DFT results

We ran r2SCAN+rVV10 on TiV2MoO10 (space group Pc) and found that its bulk elastic modulus is 44 GPa.

When Ti3Co2Au3 (space group P4/mmm) is calculated with r²SCAN (remark: the magnetic order is undecided), the magnetic moment per atom is 0.0 Bohr magnetons per atom.

When Ti2W3N5 (space group Amm2) is calculated with r²SCAN, the crystallographic density Dx is 12.02 g/cc, the cohesive energy is 6.70 eV/atom and the DOS at the Fermi level is 0.243 per eV per atom.

When Cs3Hf12N16 (space group R-3m) is calculated with r2SCAN+rVV10, the bulk elastic modulus is 139 GPa.

When Ti2ReAl (space group Pmma) is calculated with r²SCAN, the atomic volume is 16 Å3/atom.

We ran HSE06 on 2H-TaS2 (space group P63/mmc) and found that its calculated E_gap is 0.5 eV.

When Rb3Pd9Ge4Si2 (space group Cmcm) is calculated with r²SCAN, the rigidity modulus is 39 GPa and the elastic modulus is 103 GPa.

When LaCuO2 (space group P21/m) is calculated with r2SCAN+U+rVV10, the crystallographic density Dx is 6.51 g/cc and the formation energy with respect to competing phases is 171 meV/atom.

When RbBa2PO3NF (space group P21/c) is calculated with HSE06, the calculated E_gap is 4.8 eV.

When Hf3MoTe3O2F16 (space group C2) is calculated with r2SCAN+D4, the crystallographic density Dx is 5.42 g/cc and the formation energy with respect to competing phases is 91 meV/atom.

When a dilute Cu solute in Hf4ZrC5 (space group I4/m) is calculated with r²SCAN, the enthalpy of solution of Cu is 1.98 eV, the dissolution energy of copper at saturation is 2.01 eV, the Cu solute misfit volume ΔV is 10.0 Å³ and the excess of the dissolution enthalpy at saturation over its element-referenced value is 0.03 eV.

When SrCoAl2 (space group Cmcm) is calculated with r²SCAN, the atomic volume is 21 Å3/atom.